DFT results

Q: What does r2SCAN give for an O atom (bonded to 1 In and 2 Ga; 2.50 Å from the defect) at interstitial H (charge -1; as H on metal; nearest metals Ga at 1.7 Å, In at 2.2 Å, In at 2.8 Å, Ga at 2.9 Å and Ga at 3.1 Å) in amorphous ternary oxide containing indium and gallium in a mole ratio of 2 to 1 (remark: such values missed their lab check; a learned potential made the glass; the structure isn't a minimum in HSE06; usually not the lowest form at this charge)?
A: The ¹⁷O C_Q is 4.22 MHz and the electric-field-gradient (EFG) asymmetry η is 0.41.

Q: What does LAK on r²SCAN geometries give for an O atom (bonded to 3 Ga; 3.75 Å from the defect) at an O vacancy holding two H (charge +2; as one H on metal and a hydroxyl; the missing O was bonded to 2 Ga and 1 Zn; nearest metals Ga at 1.9 Å, Ga at 2.2 Å, Zn at 2.6 Å, Ga at 3.0 Å and Ga at 3.6 Å) in amorphous In-Ga-Zn oxide (In:Ga:Zn = 1:4:1) (remark: such values missed their lab check; a learned potential made the glass)?
A: The ¹⁷O C_Q is 5.95 MHz.

Q: What does LAK on r²SCAN geometries give for an O atom (bonded to 3 In and 1 Ga; 3.28 Å from the defect) at an O vacancy (charge +2; the missing O was bonded to 2 In and 1 Ga; nearest metals In at 2.3 Å, Ga at 2.6 Å, In at 2.8 Å, Zn at 3.0 Å and In at 3.8 Å) in amorphous phase of In-Ga-Zn-O with 4:1:1 cation stoichiometry (remark: such values missed their lab check; a learned potential made the glass)?
A: The ¹⁷O C_Q is 2.83 MHz.

Q: What does r2SCAN give for an O atom (bonded to 1 In and 2 Ga; 2.86 Å from the defect) at an O vacancy with one H 3.2 Å away (charge -1; as H on metal; the missing O was bonded to 3 In and 1 Ga; the metals nearest to the vacant site are Zn at 1.4 Å, In at 1.8 Å, In at 2.3 Å, Ga at 3.0 Å and Ga at 3.5 Å) in a-InGaZnO$_4$ (low density, 5.53 g/cc) (remark: such values missed their lab check; a learned potential made the glass; metals trap two of the electrons, and in HSE06 such forms are almost never as stable as charge +1; includes a lasting rearrangement of the glass)?
A: The ¹⁷O C_Q is 3.61 MHz and the electric-field-gradient (EFG) asymmetry η is 0.44.

Task: estimate the HSE06 on r²SCAN geometries result for an O atom (neighbours Ga at 1.87 Å (which has 4 O), Ga at 1.90 Å (4 O), Ga at 1.91 Å (4 O); 2.51 Å from the defect) at an O vacancy (charge 0; the missing O was bonded to 2 Ga and 1 Zn; nearest metals Ga at 1.6 Å, Zn at 1.8 Å, Ga at 2.3 Å, Ga at 2.5 Å and Zn at 3.4 Å) in amorphous ternary oxide containing gallium and zinc in a mole ratio of 2 to 1 (remark: such values missed their lab check; a learned potential made the glass).
Answer: ¹⁷O C_Q 5.60 MHz and electric-field-gradient (EFG) asymmetry η 0.21

Q: What does r2SCAN give for an O atom (bonded to 3 Ga; 3.13 Å from the defect) at an O vacancy (charge 0; the missing O was bonded to 3 Ga; nearest metals Ga at 1.5 Å, Ga at 2.0 Å, Ga at 2.1 Å, In at 3.5 Å and Ga at 3.7 Å) in amorphous ternary oxide containing indium and gallium in a mole ratio of 1 to 5 (remark: such values missed their lab check; a learned potential made the glass)?
A: The ¹⁷O C_Q is 5.43 MHz and the electric-field-gradient (EFG) asymmetry η is 0.68.

Q: What does r2SCAN give for an O atom (bonded to 1 In, 1 Ga and 1 Zn; 2.69 Å from the defect) at interstitial H (charge +1; as a hydroxyl; nearest metals Zn at 2.3 Å, Zn at 2.5 Å, Zn at 2.5 Å, Zn at 2.6 Å and Ga at 2.8 Å) in amorphous phase of In-Ga-Zn-O with 2:1:3 cation stoichiometry (remark: such values missed their lab check; a learned potential made the glass)?
A: The ¹⁷O C_Q is 3.92 MHz and the electric-field-gradient (EFG) asymmetry η is 0.19.

Q: What does HSE06 on r²SCAN geometries give for an O atom (bonded to 2 In and 1 Ga at 1.82 to 2.22 Å) in amorphous phase of In-Ga-Zn-O with 3:2:1 cation stoichiometry (defect-free, melt-quenched sample 7) (remark: such values missed their lab check; a learned potential made the glass; the sign means little, as η is near 1)?
A: The ¹⁷O C_Q is -5.16 MHz.

Task: estimate the HSE06 on r²SCAN geometries result for an O atom (bonded to 1 In and 3 Zn; 3.50 Å from the defect) at an O vacancy holding two H (charge +2; as one H on metal and a hydroxyl; the missing O was bonded to 1 In and 3 Zn; nearest metals Zn at 1.9 Å, Zn at 2.0 Å, In at 2.2 Å, Zn at 2.2 Å and Zn at 2.8 Å) in amorphous ternary oxide containing indium and zinc in a mole ratio of 1 to 2 (remark: such values missed their lab check; a learned potential made the glass).
Answer: ¹⁷O C_Q 1.72 MHz

Q: What does r2SCAN give for an O atom (bonded to 4 In; 2.92 Å from the defect) at an O vacancy (charge 0; the missing O was bonded to 3 In and 1 Zn; nearest metals In at 2.1 Å, Zn at 2.1 Å, In at 2.1 Å, In at 2.4 Å and In at 3.8 Å) in amorphous ternary oxide containing indium and zinc in a mole ratio of 5 to 1 (remark: such values missed their lab check; a learned potential made the glass; it may ionize in a larger cell)?
A: The ¹⁷O C_Q is -2.15 MHz and the electric-field-gradient (EFG) asymmetry η is 0.62.

Q: What does HSE06 on r²SCAN geometries give for an O atom (bonded to 2 Ga and 1 Zn; 2.81 Å from the defect) at interstitial H (charge -1; as H on metal; nearest metals Ga at 1.6 Å, Zn at 2.3 Å, Zn at 2.4 Å, Ga at 2.7 Å and Zn at 3.1 Å) in amorphous phase of In-Ga-Zn-O with 1:3:2 cation stoichiometry (remark: such values missed their lab check; a learned potential made the glass; usually not the lowest form at this charge; the sign means little, as η is near 1)?
A: The ¹⁷O C_Q is -3.31 MHz.

Task: estimate the r2SCAN result for an O atom (bonded to 3 Ga; 3.02 Å from the defect) at an O vacancy holding two H (charge +2; as one H on metal and a hydroxyl; the missing O was bonded to 3 Ga; nearest metals Ga at 1.8 Å, Ga at 1.8 Å, Ga at 2.5 Å, Ga at 3.3 Å and Ga at 3.4 Å) in amorphous ternary oxide containing gallium and zinc in a mole ratio of 5 to 1 (remark: such values missed their lab check; a learned potential made the glass).
Answer: ¹⁷O C_Q 2.95 MHz and electric-field-gradient (EFG) asymmetry η 0.59

Task: estimate the HSE06 on r²SCAN geometries result for an O atom (bonded to 1 In, 1 Ga and 1 Zn; 3.68 Å from the defect) at interstitial H (charge -1; as a hydroxyl; nearest metals Ga at 2.6 Å, Ga at 2.6 Å, Ga at 2.8 Å, Ga at 3.4 Å and Zn at 3.4 Å) in amorphous phase of In-Ga-Zn-O with 2:3:1 cation stoichiometry (remark: such values missed their lab check; a learned potential made the glass; it may ionize in a larger cell; metals trap two of the electrons, and in HSE06 such forms are almost never as stable as charge +1).
Answer: ¹⁷O C_Q 4.60 MHz

Q: What does HSE06 on r²SCAN geometries give for an O atom (bonded to 4 Zn at 1.97 to 1.99 Å) in amorphous ternary oxide containing indium and zinc in a mole ratio of 1 to 5 (defect-free, melt-quenched sample 3) (remark: such values missed their lab check; a learned potential made the glass)?
A: The ¹⁷O C_Q is 1.14 MHz.

Q: What does HSE06 on r²SCAN geometries give for an O atom (bonded to 2 In, 1 Ga and 1 Zn at 2.01 to 2.23 Å) in amorphous phase of In-Ga-Zn-O with 1:2:1 cation stoichiometry (defect-free, melt-quenched sample 7) (remark: such values missed their lab check; a learned potential made the glass)?
A: The ¹⁷O C_Q is -2.16 MHz.

Q: What does r2SCAN give for an O atom (bonded to 1 Ga and 2 Zn at 1.81 to 1.99 Å) in amorphous ternary oxide containing gallium and zinc in a mole ratio of 1 to 5 (defect-free, melt-quenched sample 6) (remark: such values missed their lab check; a learned potential made the glass)?
A: The ¹⁷O C_Q is 5.28 MHz and the electric-field-gradient (EFG) asymmetry η is 0.57.